DFT results

## SrZrF6 (Fm-3m)
LAK results
theoretical electronic band gap: 7.67 eV